Computed values

crystal	space group	method	real dielectric function ε_1(633 nm)	imaginary part of the dielectric function at 633 nm
Zr₃Cu₂	#123	r2SCAN meta-GGA	-4.9	18
Ba₂Zn₄Ga₃Al	#115	r2SCAN meta-GGA	0.87	18
La₂Cu₁₅Ag₂	#166	r2SCAN meta-GGA	-9.3	11
La4RhIn12	Im-3m	r2SCAN meta-GGA	-9.6	26
Cs₂Au₂Cd₃	#12	r2SCAN meta-GGA	-8.1	8.0
Rh₂PdZn₃	#65	r2SCAN meta-GGA	-2.2	17
Pd₆CuIn	#123	r2SCAN meta-GGA	-10	19
CeCo4B4-type LuRh₄B₄	-	r2SCAN meta-GGA	-0.50	21
Rh₂NbIn	#139	r2SCAN meta-GGA	16	26
TaVP	#62	r2SCAN meta-GGA	-0.33	25
Sc₂TiAl	#123	r2SCAN meta-GGA	-5.4	18
Sb2AsP	Pm	r²SCAN+rVV10	2.5	36
ScPtCu₂	#139	r2SCAN meta-GGA	13	15
Ag₅ZnGa₄	#12	r2SCAN meta-GGA	-20	26
PaSiB	#187	r2SCAN meta-GGA	1.4	16
Ni₄Al	#87	r2SCAN meta-GGA	-11	20
Sr2IrN	P4/mmm	r²SCAN+rVV10	0.30	8.2
PtAg₄	#12	r2SCAN meta-GGA	-10	13
MgIn₅Sn	#123	r2SCAN meta-GGA	-38	22
Ce2Ni2In	P4/mbm	r2SCAN meta-GGA	0.64	21
MgAgAu₁₄	#123	r2SCAN meta-GGA	-13	2.7
Sc₂RhGa	#123	r2SCAN meta-GGA	-0.35	17
ScNb₃In₂C₂	#156	r2SCAN meta-GGA	7.5	22
Ca₄PtZn	#15	r2SCAN meta-GGA	-10	8.1